- one Ni atom on free-standing pristine monolayer h-BN, at 6% biaxial tension, adatom binding site, substrate supercell of 72 atoms: r2SCAN+rVV10 highest occupied eigenvalue aligned to the electrostatic vacuum potential on the atom's side -4.48 eV, E_LUMO − E_vac (atom side) -2.67 eV
- one Ir atom on a freestanding ML h-BN membrane with a single N-site vacancy (V_N), adatom arriving from the upper side, at its relaxed position, 71-atom periodic layer: r2SCAN+rVV10 highest occupied eigenvalue aligned to the electrostatic vacuum potential on the atom's side -5.42 eV, E_LUMO − E_vac (atom side) -2.32 eV
- free-standing monolayer h-BN with a four-atom hole (one N and its three neighbours) whose 6 rim atoms each carry one H, plus one adsorbed Pd atom, adatom binding site, substrate supercell of 74 atoms: HSE06+rVV10 on r2SCAN+rVV10 geometries highest occupied eigenvalue aligned to the electrostatic vacuum potential on the atom's side -5.40 eV, E_LUMO − E_vac (atom side) -2.41 eV
- one Pd atom on free-standing monolayer 1H-MoS2 with two S vacancies, one in each face and as close as they can be, where it lands, in a periodic sheet of 79 atoms: r2SCAN+rVV10 highest occupied eigenvalue aligned to the electrostatic vacuum potential on the atom's side -5.91 eV, E_LUMO − E_vac (atom side) -4.63 eV
- one Ca atom on free-standing monolayer 1H-MoS2 with O in place of one S of the upper face, where it lands from above, in a periodic sheet of 81 atoms: r2SCAN+rVV10 (remark: the spin state depends on the k-mesh) highest occupied eigenvalue aligned to the electrostatic vacuum potential on the atom's side -3.68 eV, E_LUMO − E_vac (atom side) -3.45 eV
- one Na atom on a freestanding ML h-BN membrane with a single N-site vacancy (V_N), adatom arriving from the upper side, at its relaxed position, 71-atom periodic layer: r2SCAN+rVV10 highest occupied eigenvalue aligned to the electrostatic vacuum potential on the atom's side -3.19 eV, E_LUMO − E_vac (atom side) -1.45 eV
- one Ti atom on free-standing monolayer 1H-WSe2 with two Se vacancies, one in each face and as close as they can be, where it lands, in a periodic sheet of 79 atoms: r2SCAN+rVV10 highest occupied eigenvalue aligned to the electrostatic vacuum potential on the atom's side -4.89 eV, E_LUMO − E_vac (atom side) -3.77 eV
- one Fe atom on free-standing monolayer h-BN with a six-atom hole (one ring), where it lands, in a periodic sheet of 66 atoms: r2SCAN+rVV10 highest occupied eigenvalue aligned to the electrostatic vacuum potential on the atom's side -5.21 eV, E_LUMO − E_vac (atom side) -3.57 eV